First-principles data

KPd2Sb2 [I4/mmm] by DFT (r2SCAN) → density 6.84 g/cm³, energy above competing phases 68 meV/atom, cohesive energy 3.29 eV/atom, states at Fermi level 0.44 per eV per atom
CsSnH2F3 [C2/m] by r2SCAN+rVV10 → density 4.30 g/cm³, energy above competing phases 127 meV/atom, cohesive energy 3.50 eV/atom
CsMnCrI6 [C2] by r2SCAN+U → density 4.47 g/cm³, energy above competing phases 139 meV/atom
YbCu4In [F-43m] by DFT (r2SCAN) → density 9.83 g/cm³, energy above competing phases -24 meV/atom, cohesive energy 3.60 eV/atom
K4BaBi2 [R3m] by DFT (r2SCAN) → density 3.86 g/cm³, cohesive energy 2.09 eV/atom
delafossite CuScO2 [R-3m] by DFT (r2SCAN) → density 4.59 g/cm³, energy above competing phases 12 meV/atom, cohesive energy 5.99 eV/atom
wurtzite MgTe by r2SCAN+rVV10 → density 3.77 g/cm³, energy above competing phases -493 meV/atom, cohesive energy 3.19 eV/atom [experiment: density = 3.86 g/cm³ (hexagonal); MgTe (phase not stated): cohesive energy = 2.86 eV per atom (heats of formation)]
Li19Nb3Ru2Te6 [P4mm] by DFT (PBEsol) → density 3.77 g/cm³, states at Fermi level 0.32 per eV per atom
Sc5Tl3 [P6_3/mcm] by DFT (r2SCAN) → density 7.27 g/cm³, cohesive energy 3.67 eV/atom, states at Fermi level 1.10 per eV per atom
Rb2C2 [P-62m] by r2SCAN+rVV10 → density 3.03 g/cm³, energy above competing phases 219 meV/atom, cohesive energy 4.08 eV/atom
LiSi5S [P-3m1] by r2SCAN+rVV10 → density 2.21 g/cm³, energy above competing phases 42 meV/atom, cohesive energy 4.50 eV/atom
KC4N3 [Pmmn] by DFT (r2SCAN) → density 1.47 g/cm³, energy above competing phases 315 meV/atom, cohesive energy 5.59 eV/atom
As2S3 [C2] by r2SCAN+D4 → density 3.35 g/cm³ [experiment: As2S3 (monoclinic, P21/c): density = 3.43 g/cm³]
Mg2AlC [R-3m], non-spin-polarized by r2SCAN+rVV10 → density 2.26 g/cm³, cohesive energy 3.85 eV/atom, states at Fermi level 0.161 per eV per atom
KSrP [Pnma] by DFT (r2SCAN) → density 2.73 g/cm³, energy above competing phases -57 meV/atom, cohesive energy 2.93 eV/atom
MgZrGa2 [P4/mmm] by DFT (r2SCAN) → density 5.83 g/cm³, cohesive energy 3.73 eV/atom, states at Fermi level 0.337 per eV per atom
Ir3Si [I4/mcm] by DFT (r2SCAN) → density 18.26 g/cm³, energy above competing phases 29 meV/atom, states at Fermi level 0.60 per eV per atom [experiment: density = 18.52 g/cm³ (SeTl type)]
KNaPdTe2 [Cmc2_1] by DFT (r2SCAN) → density 4.62 g/cm³, energy above competing phases 20 meV/atom, cohesive energy 2.99 eV/atom
Y2Al [Pnma] by DFT (PBEsol) → density 4.41 g/cm³, states at Fermi level 0.85 per eV per atom [experiment: density = 4.344 g/cm³ (X-ray density)]
C15 ZrMo2 [Fd-3m] by DFT (r2SCAN) → density 8.58 g/cm³, energy above competing phases -106 meV/atom, cohesive energy 5.78 eV/atom, states at Fermi level 0.50 per eV per atom [experiment: density = 8605 kg/m³ (C15 Laves, polycrystal, theoretical density from lattice constant, XRD)]
NaNbN2 [P63/mmc] by r2SCAN+rVV10 → density 5.04 g/cm³, cohesive energy 5.40 eV/atom
NbSCl [R3m] by PBE+D3 → density 4.72 g/cm³
PdH [F-43m] by DFT (r2SCAN) → density 9.59 g/cm³, energy above competing phases -39 meV/atom, cohesive energy 3.33 eV/atom, states at Fermi level 0.22 per eV per atom [experiment: PdH (Fm-3m): cohesive energy = 3.29 eV per atom]
VCoB3 [Cmcm] by DFT (r2SCAN) → density 6.14 g/cm³, energy above competing phases -4 meV/atom, cohesive energy 6.19 eV/atom, states at Fermi level 0.34 per eV per atom
Sr2CaCd3Sb4 [I-42d] by DFT (r2SCAN) → density 5.88 g/cm³, energy above competing phases 138 meV/atom, cohesive energy 2.60 eV/atom
CaPtSn [Pnma] by DFT (r2SCAN) → density 8.75 g/cm³, energy above competing phases -90 meV/atom, cohesive energy 4.68 eV/atom, states at Fermi level 0.38 per eV per atom
Tl4SiS4 [P2_1/c] by r2SCAN+rVV10 → density 6.70 g/cm³, cohesive energy 3.58 eV/atom [experiment: Tl4SiS4 (monoclinic): density = 6.59 g/cm³ (calculated from lattice parameters, X-ray)]
PClO3 [P2_1] by r2SCAN+rVV10 → density 2.47 g/cm³, energy above competing phases 128 meV/atom, cohesive energy 4.09 eV/atom
α-NaFeO2-type KBiS2 by DFT (r2SCAN) → density 4.75 g/cm³, energy above competing phases -68 meV/atom, cohesive energy 3.19 eV/atom
ZrBr4 [I4/mmm] by r2SCAN+rVV10 → density 4.37 g/cm³, energy above competing phases 160 meV/atom, cohesive energy 3.80 eV/atom [experiment: ZrBr4 (Pa-3): cohesive energy = 3.75 eV per atom (heats of formation); ZrBr4 (cubic, Pa-3): density = 3.98 g/cm³ (298 K)]
Nb4CoSi [P4/mcc] by DFT (r2SCAN) → density 7.97 g/cm³, energy above competing phases 25 meV/atom, cohesive energy 6.20 eV/atom, states at Fermi level 0.87 per eV per atom
CaZn7O8 [P3m1] by DFT (r2SCAN) → density 5.24 g/cm³, energy above competing phases 39 meV/atom, cohesive energy 3.99 eV/atom